Simulation summary

Task: estimate the r²SCAN result for Ag2Ba2MnO2Se2 (space group I4/mmm).
Answer: formation energy from the elements -1.7 eV/atom

Q: What does r²SCAN give for Be4Cl3F5 (space group P1)?
A: The formation energy from the elements is -2.8 eV/atom.

Q: What does r²SCAN give for B2Ba3O12Zr3 (space group P-62m)?
A: The formation energy from the elements is -3.4 eV/atom.

Q: What does r²SCAN give for Hf4CoZn3 (space group Im-3m)?
A: The formation energy from the elements is -0.2 eV/atom.

Task: estimate the r²SCAN result for LiRhSbZn (space group F-43m).
Answer: formation energy from the elements -0.4 eV/atom

Q: What does r²SCAN+U give for Cl5Fe2ORb (space group P-1)?
A: The formation energy from the elements is -1.5 eV/atom.

Task: estimate the PBE result for Be2CeCo2 (space group I4/mmm).
Answer: formation energy from the elements -0.2 eV/atom

Task: estimate the r²SCAN result for Ti2Ta3C3N2 (space group Immm).
Answer: formation energy from the elements -1.1 eV/atom

Q: What does HSE06 give for Ag3F2 (space group P6_3/mcm)?
A: The formation energy from the elements is -0.8 eV/atom.

Task: estimate the r²SCAN result for SrCa2Cl6 (space group C2/c).
Answer: formation energy from the elements -2.7 eV/atom

Q: What does r²SCAN give for La3Ni2Pd2Zn4 (space group Immm) (non-spin-polarized)?
A: The formation energy from the elements is -0.5 eV/atom.

Q: What does r²SCAN give for Br3Ca2GdSi (space group P4/mmm)?
A: The formation energy from the elements is -1.6 eV/atom.